DFT results

| Crystal | System | Theory | Remark | (+2/+1) charge transition level above the VBM of amorphous InGaZn4O7 [eV] |
|---|---|---|---|---|
| an O vacancy near the interface of amorphous HfO2 on amorphous InGaZn4O7 | 0.6 Å into the amorphous InGaZn4O7 from interface 1 | r²SCAN | one site in one model; one charge is only metastable; the defect moves or rebonds away from this site; a lower state of another sort isn't counted; a lower structure may be missing; the same calculation in HSE06 missed its lab check | 2.68 |